First-principles data

Q: What does DFT-r2SCAN give for stannic oxide (P42/mnm) (rutile-type, (001)[010] shear, all other stress components relaxed)?
A: The minimum Sn–O distance at maximum stress among atoms that are neighbors in the unstrained crystal is 2 Å and the length of the longest original Sn–O bond at the stress maximum is 2.22 Å.